Q: What does r2SCAN+rVV10//rev-vdW-DF2 give for the Ru(CH3C(CH)CHC(CH2)CH3) adsorbate on the Ru(0001) slab (remark: the same calculation in rev-vdW-DF2 missed its lab check)?
A: The formation energy relative to Ru(s), CH4(g) and H2(g) is 6.43 eV.

Q: What does r2SCAN+rVV10//rev-vdW-DF2 give for CH3CO adsorbed on the Rh(211) surface (remark: the same calculation in rev-vdW-DF2 missed its lab check; the slab's lower magnetic state isn't used)?
A: The formation energy E_f with respect to gaseous CH4, H2O and H2 is 1.35 eV.

Task: estimate the HSE06+D3(BJ) result for an O vacancy near the interface of amorphous HfO2 on one-layer MoS2 (in a-HfO2, 1.1 Å from interface 1, site bonded to 2 Hf, EF at the monolayer MoS2 VBM, referenced to molecular O2) (remark: one site in one model; the defect moves or rebonds away from this site; a lower structure may be missing; not checked against measurements).
Answer: defect formation energy E_f for q = +2 -0.86 eV

Q: What does rev-vdW-DF2 give for SiFI2* on Ni/Si-terminated NiSi(111) (remark: this method missed its lab check)?
A: The E_f (vs. HF(g), SiH4(g), HI(g), H2(g)) is -4.01 eV.

Task: estimate the r2SCAN+rVV10//rev-vdW-DF2 result for MoF2 adsorbed on the Mo(110) surface (remark: the same calculation in rev-vdW-DF2 missed its lab check).
Answer: formation energy relative to Mo(s), HF(g) and H2(g) -2.14 eV

Q: What does HSE06 (relaxed in HSE06) give for interstitial F in amorphous InGaZnO4 (at a site where it rests at charge -1 as a fluoride ion, with F bonded to In at 2.10 Å, In at 2.23 Å, Fermi level at the conduction band minimum, against ½F2) (remark: a learned potential made the glass; not checked against measurements; one site in one model)?
A: The E^f (q = -1) is -3.16 eV.

Q: What does r2SCAN+rVV10//rev-vdW-DF2 give for Co(CH3CH(CH2)NC(CH3)NCH(CH3)CH3)(iPr-amd) adsorbed on Co/Si-terminated CoSi(100) (iPr-amd: N,N'-diisopropylacetamidinate) (remark: the same calculation in rev-vdW-DF2 missed its lab check; the energy of spin polarization is rev-vdW-DF2's; the slab's lower magnetic state isn't used)?
A: The formation energy ΔEf with respect to solid cobalt and gaseous CH4, NH3 and H2 is 12.58 eV.

Q: What does rev-vdW-DF2 give for cyclo[CH(O)CHCHCHCH](ads) on Co(0001) (remark: this method missed its lab check)?
A: The formation energy E_f with respect to gaseous H2O, CH4 and H2 is 5.05 eV.

Q: What does HISS give for interstitial H near the interface of HfO2/SiO2 on Si(110) (5.2 Å into the amorphous HfO2 from interface 3, the second interface of SiO2 with HfO2, bonded to 1 O at charge +1, bonded to 2 Hf at charge -1, Fermi level at the VBM of Si, against H2 molecules) (remark: one site in one model; its depth differs with its charge; not checked against measurements)?
A: The defect formation energy E_f for q = -1 is 0.95 eV.

Task: estimate the r2SCAN meta-GGA result for a-In-Zn-O (In:Zn = 1:2) containing an O_i defect (at a site where it rests at charge 0 as a peroxide ion, with O bonded to In at 2.23 Å, In at 2.32 Å, and O bonded to In at 2.19 Å, In at 2.29 Å, In at 2.41 Å, Fermi level at the conduction band minimum, against ½O2) (remark: a learned potential made the glass; not checked against measurements, and a related check on crystals missed; a single hole may be bound too weakly; one site in one model).
Answer: E^f (q = -1) 0.21 eV

Q: What does r2SCAN+rVV10//rev-vdW-DF2 give for CH3N(C)CH3 adsorbed on Cu(111) (remark: the same calculation in rev-vdW-DF2 missed its lab check)?
A: The formation energy E_f with respect to gaseous CH4, NH3 and H2 is 3.91 eV.

Q: What does r2SCAN meta-GGA give for Cl on O's site in amorphous In-Ga oxide (In:Ga = 1:5) (at an O site originally bonded to Ga at 1.84 Å, Ga at 1.84 Å, Ga at 1.92 Å, Fermi level at the conduction band minimum, against ½Cl2 and ½O2) (remark: a learned potential made the glass; not checked against measurements; one site in one model; includes a lasting rearrangement of the glass)?
A: The E^f (q = +1) is 2.54 eV and the E^f (q = -1) is 2.80 eV.

Q: What does r2SCAN+rVV10//rev-vdW-DF2 give for SiH2I adsorbed on Ru/Si-terminated CsCl-type RuSi(110) precovered with 6.2 CO per nm² (0.97 nm² cell) (remark: the same calculation in rev-vdW-DF2 missed its lab check on clean surfaces)?
A: The formation energy E_f with respect to gaseous SiH4, HI and H2 is -2.16 eV and the adsorption energy difference from the bare surface (positive if weaker) is 0.25 eV.

Q: What does HSE06 hybrid DFT give for F on O's site in amorphous In-Ga oxide (In:Ga = 3:1) (mean over sites, Fermi level at the conduction band minimum, against ½F2 and ½O2) (remark: a learned potential made the glass; not checked against measurements; some sites trap no further electrons; some of its traps are shallow in r2SCAN, and may ionise in a larger cell)?
A: The E^f (q = -1) is 1.52 eV.

Q: What does RPBE//rev-vdW-DF2 give for Ni(CH2CHCH2)Cp adsorbed on Al/Ni-terminated NiAl(110) precovered with 2.1 CH2CHCH2 per nm² (A = 0.94 nm²) (remark: the same calculation in rev-vdW-DF2 missed its lab check on clean surfaces)?
A: The formation energy (against Ni(CH2CHCH2)Cp(g)) is 0.39 eV and the adsorption energy difference from the bare surface (positive if weaker) is 0.21 eV.

Q: What does HSE06 hybrid DFT give for a single F-for-O substitution in an amorphous oxide with cation composition In:Ga:Zn = 1:3:6 (O site, originally CN = 3 with r(O–Ga) = 1.82, 1.83 Å and r(O–Zn) = 1.98 Å, EC − EF = 0, w.r.t. ½F2 and ½O2) (remark: a learned potential made the glass; not checked against measurements; one site in one model; the ion has left its site, so it's more like an interstitial near a neutral vacancy)?
A: The E^f (q = -1) is 0.40 eV.

Q: What does RPBE//rev-vdW-DF2 give for CH3O adsorbate on PtSi(011) with Si termination, indexed with axes b < a < c (remark: the same calculation in rev-vdW-DF2 missed its lab check)?
A: The formation energy E_f with respect to gaseous CH4, H2O and H2 is 0.09 eV.

Task: estimate the r2SCAN+rVV10//rev-vdW-DF2 result for CF3C(O)CC(CF3)O adsorbed on the Ir(211) surface (remark: the same calculation in rev-vdW-DF2 missed its lab check).
Answer: E_f (vs. H2O(g), CH4(g), HF(g), H2(g)) 8.62 eV

Q: What does rev-vdW-DF2 give for HfCp2 adsorbed on Si-terminated HfSi(210) (axes b < c < a) (remark: this method missed its lab check)?
A: The formation energy relative to Hf(s), CH4(g) and H2(g) is 9.06 eV.

Task: estimate the DD-PBE0 result for fluorine incorporated in place of oxygen in an amorphous In-Zn-O network (In-to-Zn ratio of 5 to 1) (in place of an O atom that had three In neighbors at 2.10, 2.11 and 2.15 Å, Fermi level at the bottom of the conduction band, with 1/2 F2 and 1/2 O2 as references) (remark: a learned potential made the glass; not checked against measurements; one site in one model; may include the glass's own relaxation; the ion has left its site, so it's more like an interstitial near a neutral vacancy).
Answer: E^f (q = -1) 0.74 eV

Task: estimate the rev-vdW-DF2 result for SiHCl adsorbed on Si-terminated t-MoSi2(112) (remark: this method missed its lab check).
Answer: formation energy E_f with respect to gaseous SiH4, HCl and H2 -1.48 eV

Task: estimate the r2SCAN meta-GGA result for a single N-for-O substitution in an amorphous oxide with cation composition In:Ga:Zn = 1:1:2 (O position, pre-defect bond distances (Å): 1.92 (Ga), 1.94 (Zn), 2.03 (Zn), 2.20 (In), EC − EF = 0, ref. ½N2 and ½O2) (remark: a learned potential made the glass; not checked against measurements, and a related check on crystals missed; one site in one model).
Answer: E^f (q = +1) 5.65 eV and E^f (q = -1) 4.11 eV